{"compound": "low-density a-InGaZnO4 (ρ = 5.24 g/cm³)", "system": "Ga atom (bonded to 4 O; 2.70 Å from the defect) at an O vacancy holding one H (charge -1; as H on metal; the missing O was bonded to 2 In and 1 Ga; nearest metals In at 1.6 Å, In at 2.0 Å, In at 2.9 Å, In at 3.5 Å and Ga at 3.5 Å)", "method": "r²SCAN", "remark": "such values missed their lab check; a learned potential made the glass; metals trap two of the electrons, and in HSE06 such forms are almost never as stable as charge +1", "quadrupole coupling C_Q of ⁷¹Ga [MHz]": 8.9, "field-gradient asymmetry η": 0.22}